Computed values

At the transition-state theory on r2SCAN+rVV10 level, Cu adatom on Cu(100), 3% biaxial tension (remark: not checked against measurements) shows a surface-diffusion hop rate per path, lowest-barrier direction, 25 °C of 9.8 s⁻¹, a surface-diffusion hop rate per path, lowest-barrier direction, 100 °C of 2100 s⁻¹, a surface-diffusion hop rate per path, lowest-barrier direction, 250 °C of 960000 s⁻¹ and a surface-diffusion hop rate per path, lowest-barrier direction, 400 °C of 2.9e+07 s⁻¹.

According to transition-state theory on PBEsol, a single Cu adatom on one layer of pseudomorphic Ni on Ru(0001) (remark: not checked against measurements; the added element's arrangement is assumed; only a scale, as the barrier is under 3 kT) has a surface-diffusion hop rate per path, lowest-barrier direction, 25 °C of 1.2e+11 s⁻¹, a surface-diffusion hop rate per path, lowest-barrier direction, 100 °C of 2.1e+11 s⁻¹, a surface-diffusion hop rate per path, lowest-barrier direction, 250 °C of 4.1e+11 s⁻¹ and a surface-diffusion hop rate per path, lowest-barrier direction, 400 °C of 5.9e+11 s⁻¹.

According to transition-state theory on PBEsol with r2SCAN+rVV10's prefactor, a single Cu adatom on the Mo(110) surface (remark: the same calculation in r2SCAN+rVV10 missed its lab check on barriers) has a surface-diffusion hop rate per path, lowest-barrier direction, 25 °C of 3.1e+07 s⁻¹, a surface-diffusion hop rate per path, lowest-barrier direction, 100 °C of 2.6e+08 s⁻¹, a surface-diffusion hop rate per path, lowest-barrier direction, 250 °C of 2.8e+09 s⁻¹ and a surface-diffusion hop rate per path, lowest-barrier direction, 400 °C of 1.1e+10 s⁻¹.

According to transition-state theory on RPBE with r2SCAN+rVV10's prefactor, a single Cl adatom on the W(110) surface (remark: the same calculation in r2SCAN+rVV10 missed its lab check on barriers; only a scale, as the barrier is under 3 kT) has a surface-diffusion hop rate per path, lowest-barrier direction, 250 °C of 2.5e+11 s⁻¹ and a surface-diffusion hop rate per path, lowest-barrier direction, 400 °C of 4.7e+11 s⁻¹.